| compound | space group | case | method | ZPL (e⁻ capture at q = -1) [eV] | relaxation energy for electron capture in charge state -1 [eV] | mean energy of the phonons coupled to electron capture by a center of charge -1 [meV] | Huang–Rhys factor (lower bound) for electron capture in the -1 charge state | classical CC-diagram barrier to nonradiative electron trapping by a defect of charge -1 [eV] | photoluminescence linewidth at 300 K for recombination of a conduction-band electron with the defect in charge state -1 [eV] |
|---|---|---|---|---|---|---|---|---|---|
| HfZrO4 (HZO) | P21 | Pd atom occupying a Zr lattice site (Pd_{Zr}), atomically ordered alloy | r2SCAN with HSE06 band edges | 2.88 | 1.14 | 53 | 21.6 | 0.66 | 0.66 |